Formula  Space group  Case  Method  Remark  Result  measured
Ge2Sn2S3Se  Cm, monoclinic  -  HSE06 hybrid DFT  doubtful: it relaxed to a cell whose proportions differ from the given one's by over 8%  ΔH_f -0.25 eV atom⁻¹  -
AlZnAgSc  F-43m, cubic  -  r2SCAN meta-GGA  -  wavenumber of the lowest-lying optical phonon at the Brillouin zone centre (negative if imaginary) 120.7 cm^-1; electron-phonon coupling constant λ 0.306; mean free path l_e of conduction electrons at 300 K 10.79 nm  -
YTi3  P63/mmc  -  HISS  -  theoretical E_g 0.00 eV  -
Cs6OS2  P-3m1  -  HSE06 hybrid DFT  -  theoretical E_g 3.04 eV  -
SnSi5C6  P31m, trigonal  -  MS2  doubtful: it includes the strain energy of another functional's geometry  ΔH_f -0.07 eV atom⁻¹  -
V3Pt5  Amm2  -  DFT (PBEsol)  -  theoretical E_g 0.00 eV  -
Mg2AuZn3  R-3m  -  DFT (PBEsol)  -  bulk elastic modulus 89 GPa  -
gray tin (elemental tin)  -  [110] axis strained by -3%, remaining dimensions unchanged  DFT-LDA  -  theoretical E_g 0.00 eV  unstrained Sn (α, Fd-3m): band gap 0.0 eV (0 K)
Al5RhW4  P4/m, tetragonal  -  r²SCAN+SOC  -  cell volume per atom 14.8 Å³/atom  -
YTlTe2  R3m, rhombohedral  fixed TlBiTe2 cell  DFT (PBEsol)  -  wavenumber of the lowest-lying optical phonon at the Brillouin zone centre (negative if imaginary) 45.10 cm^-1  -
CrNb5  P4/mmm, tetragonal  -  HSE06 hybrid DFT  -  theoretical E_g 0.00 eV  -
MoCu2  P6/mmm  -  r2SCAN meta-GGA  -  electronic DOS in a window of about ±0.2 eV centered on the Fermi energy 0.871 states/eV per atom; mean Fermi velocity ⟨v_F⟩ 3.001 10⁵ m/s; Drude plasma energy ħω_p averaged over directions 5.503 eV; ω_p (basal plane) 4.456 eV; ρ × λ (directional average) 7.849 10⁻¹⁶ Ω m²; resistivity–mean free path product in the basal plane 9.635 10⁻¹⁶ Ω m²  -